{"compound": "wurtzite AlN co-doped with Ca (4.17% of cation sites) and Ta (2.08% of cation sites)", "system": "zero external stress, random alloy modelled by one Al45Ca2TaN48 SQS, no domain walls", "method": "r2SCAN+rVV10", "clamped-ion piezoelectric coefficient e33 [C/m²]": -0.45, "relaxed-ion minus clamped-ion piezoelectric constant e33 [C/m²]": 2.05, "C33 at fixed internal atomic coordinates [GPa]": 448}
{"compound": "F⁻ attack on SiH3-Cl in water with cleavage of the Si–Cl bond", "system": "associative pathway, 3 additional explicit waters, etchant concentration 1 mol/L", "method": "ωB97M-V/SMD//B3LYP-D4", "remark": "this method missed its lab check", "electronic energy of the reactant complex relative to the isolated reactants [kJ/mol]": -15.3, "electronic energy change on forming the intermediate adduct from the isolated reactants [kJ/mol]": -90.1, "ΔEel(separated reactants → product complex) [kJ/mol]": -104.5}
{"compound": "amorphous HfO2 surface bearing 6.7 OH groups per nm²", "system": "full inhibitor layer of tris(dimethylamino)(methyl)silane (bound by SiMe(NMe2)3 + H* → SiC5H15N2* + C2H7N), A = 1.19 nm², θ = 1.7 molecules nm⁻²", "method": "r2SCAN+rVV10", "remark": "this method missed its lab check on layers' densities and losses; one patch of a glass that a learned potential made; this layer may not form", "total reaction energy of the layer divided by its number of molecules [eV]": -1.46, "reaction energy for re-adsorption of the most weakly bound molecule [eV]": -1.45}
{"compound": "Ga2O3 in the amorphous phase", "system": "O atom (bonded to 3 Ga; 3.66 Å from the defect) at an O vacancy holding one H (charge +1; as H on metal; the missing O was bonded to 3 Ga; nearest metals Ga at 1.8 Å, Ga at 1.9 Å, Ga at 2.4 Å, Ga at 3.3 Å and Ga at 3.6 Å)", "method": "r2SCAN", "remark": "not checked against measurements; a learned potential made the glass; without the cell's charged background, about 0.2 eV higher per unit of positive charge; with the core hole its sign may differ", "initial-state chemical shift of the O 1s binding energy from its mean in the defect-free film [eV]": -0.34, "initial-state chemical shift of the O 1s XPS binding energy from the same atom's defect-free value [eV]": 0.01}
{"compound": "Ru self-diffusion along the (10-12)[1-210] symmetric tilt grain boundary in hcp Ru", "method": "PBEsol", "remark": "the same calculation in r2SCAN missed its lab check", "diffusion barrier of the Ru vacancy along [1-210] [eV]": 2.11, "diffusion barrier of the Ru vacancy along [10-1-1] [eV]": 2.63, "migration energy of the Ru self-interstitial atom (SIA) in the [1-210] direction [eV]": 0.15}
{"compound": "gaseous [Lu(OtBu)3]2", "method": "PBE0-D3(BJ)", "shortest Lu-O distance, centre to ligand [Å]": 1.995, "longest Lu–O distance from central atom to ligand [Å]": 2.197, "IAO charge on the central Lu [e]": 1.21, "Bader partial charge on the Lu centre [e]": 2.20, "M–M distance, where M is the central atom [Å]": 3.385}
{"compound": "SiI3N(CH3)2* dissociation to N(CH3)2* + SiI3* on TaSi2(10-12)-Si", "method": "r2SCAN+rVV10//rev-vdW-DF2", "remark": "the same calculation in rev-vdW-DF2 missed its lab check; only an estimate, as no saddle converged; further bonds break past the saddle", "intrinsic activation energy of the surface step, from the adsorbed reactant [eV]": 0.14, "transition-state energy referenced to the vapor-phase reactant [eV]": -0.80}
{"compound": "Al3O3N glass", "system": "one Ar atom, diffusion bottleneck of a single cell, in an Al6N1O5 ring, centered 1.33 Å from the closest atom of the guest-free glass, closest contact d(Ar–O) = 2.58 Å", "method": "transition-state theory on r2SCAN+rVV10", "remark": "not checked against measurements; a learned potential made the glass; bonds of the glass change; a lower path may be missing; uncertain by an order of magnitude or more; a real film may be far more permeable", "log10(P in mol/m/s/Pa) for the given cell, dilute-gas regime, 25 °C": -114.4, "log10(P in mol/m/s/Pa) for the given cell, dilute-gas regime, 200 °C": -77.2, "log10(P in mol/m/s/Pa) for the given cell, dilute-gas regime, 400 °C": -58.4}
{"compound": "formation of W(NH2)(OH)F4 from WOF4 and NH3 via gas-phase addition", "method": "ωB97X-D3(BJ)", "ΔS of reaction at 1 bar and 298 K [J/(mol K)]": -143.7, "ΔZPVE from reactants to products [kJ/mol]": 7.3}
{"compound": "SiBr2N(CH3)2* → N(CH3)2* + SiBr2* on the Si-terminated ZrSi2(021) surface (c < a < b)", "method": "RPBE//rev-vdW-DF2", "remark": "not checked against measurements", "ΔrE for separately adsorbed species [eV]": -0.52}
{"compound": "α-cristobalite SiO2(101) with a single-silanol density of 4.9 × 10^14 cm⁻²", "system": "etch step (*O)3Si(OH) + HF(g) → (*O)2SiF(OH) + *OH (HF breaking the Si-O back bond), A = 1.63 nm² per surface cell", "method": "transition-state theory on HSE06-D3(BJ)//r2SCAN+rVV10", "remark": "r2SCAN+rVV10 missed its lab check on barriers; a higher saddle may lie on the way", "log10 of the rate per vacant site in s⁻¹ for barrier crossing from the gas phase, 1 Torr and 250 °C": -5.1, "log10 of the rate per vacant site in s⁻¹ for barrier crossing from the gas phase, 1 Torr and 600 °C": -2.2, "log10 k_ads→TS (s⁻¹) at 25 °C, adsorbed state as reactant": -10.8, "log10 k_ads→TS (s⁻¹) at 250 °C, adsorbed state as reactant": -0.8, "log10 k_ads→TS (s⁻¹) at 600 °C, adsorbed state as reactant": 4.5}
{"compound": "gaseous Mg(NEtMe)(OH)⁺", "system": "doublet, cation of: (ethylmethylamido)(hydroxo)magnesium", "method": "ωB97X-D3(BJ)", "charge on the Mg atom from Hirshfeld population analysis (HPA) [e]": 0.80, "q_Hirshfeld(NEtMe) [e]": 0.55, "Hirshfeld charge on the OH ligand [e]": -0.35, "Hirshfeld spin population on the Mg atom": 0.03, "Hirshfeld spin on the ethylmethylamide ligand": 0.97, "unpaired spin population on the hydroxyl ligand from Hirshfeld analysis": 0.00}
{"compound": "amorphous InGaZnO4 of low density (5.24 g/cm³)", "system": "H atom (neighbours Zn at 1.69 Å (which has 4 O), In at 2.18 Å (5 O); nearest O at 2.27 and 2.44 Å) with the most spin in its sphere at interstitial H (charge 0; as H on metal; nearest metals Zn at 1.7 Å, In at 2.2 Å, Zn at 2.5 Å, Ga at 2.8 Å and In at 3.1 Å)", "method": "LAK on r2SCAN geometries", "remark": "a learned potential made the glass; the structure isn't a minimum in HSE06; this form is never the stable one in HSE06", "¹H isotropic hyperfine parameter a [MHz]": 695, "¹H A-tensor principal value (smallest by absolute value) [MHz]": 691, "second-strongest principal hyperfine coupling to the hydrogen-1 nucleus [MHz]": 695, "principal hyperfine parameter Aii of ¹H (largest in magnitude) [MHz]": 699}
{"compound": "CrB-type zirconium monosilicide", "system": "r2SCAN-optimized geometry with lattice parameters c < a < b", "method": "LAK + Boltzmann transport with a constant mean free path", "remark": "not checked against measurements", "transverse orbital magnetoresistance Δρ/ρ at Bλ = 100 T nm (averaged over three axes) [%]": 2.2, "transverse orbital magnetoresistance Δρ/ρ at Bλ = 1000 T nm (averaged over three axes) [%]": 61, "orbital Δρ∥/ρ0 averaged over three axes at Bℓ = 100 T·nm [%]": 1.5, "orbital Δρ∥/ρ0 averaged over three axes at Bℓ = 1000 T·nm [%]": 26}
{"compound": "CO2/Si0.5Ge0.5(100)-p(2×2), bare surface, buckled dimers", "system": "molecularly adsorbed at 0.82 per nm²", "method": "HSE06-D3//r2SCAN+rVV10", "remark": "the same calculation in r2SCAN+rVV10 missed its lab check; one random arrangement of the alloy", "ΔE_ads (negative means binding) [eV]": -0.68}
{"compound": "gas-phase dissociative electron attachment e⁻ + SnMe3(vinyl) → SnMe2(vinyl) + CH3⁻", "method": "PBE0-D3(BJ)//ωB97X-D3(BJ)", "remark": "not checked against measurements", "reaction threshold energy from thermochemistry at 0 K [eV]": 2.93}